Calculated properties

1. Cl–Ru pair (neutral atoms, isolated), lowest-lying state found, measured from the free-atom dissociation limit: scalar-relativistic LDA (remark: not checked against measurements) potential energy of interaction with the atoms 0.6 Å apart 772.4 eV, potential energy of interaction with the atoms 0.7 Å apart 467.6 eV, potential energy of interaction with the atoms 0.8 Å apart 285.1 eV, potential energy of interaction with the atoms 0.9 Å apart 170.1 eV, potential energy of interaction with the atoms 1 Å apart 102.2 eV, potential energy of interaction with the atoms 1.1 Å apart 61.83 eV
2. an isolated pair of neutral P and Au atoms, lowest electronic state found, relative to the separate atoms: scalar-relativistic CCSD(T) (remark: not checked against measurements) potential energy of interaction with the atoms 1.1 Å apart 81.10 eV, potential energy of interaction with the atoms 1.2 Å apart 50.29 eV, potential energy of interaction with the atoms 1.3 Å apart 30.98 eV, potential energy of interaction with the atoms 1.4 Å apart 18.63 eV, potential energy of interaction with the atoms 1.5 Å apart 10.64 eV, potential energy of interaction with the atoms 1.6 Å apart 5.469 eV
3. Tc–Pb pair (neutral atoms, isolated), lowest-lying state found, measured from the free-atom dissociation limit: scalar-relativistic ωB97M-V (remark: not checked against measurements) potential energy of interaction with the atoms 0.9 Å apart 465.9 eV, potential energy of interaction with the atoms 1 Å apart 294.8 eV
4. Lu–Ir pair (neutral atoms, isolated), lowest-lying state found, measured from the free-atom dissociation limit: scalar-relativistic r²SCAN (remark: not checked against measurements; lacks spin-orbit coupling, which matters here) potential energy of interaction with the atoms 1.8 Å apart -1.733 eV, potential energy of interaction with the atoms 2 Å apart -4.637 eV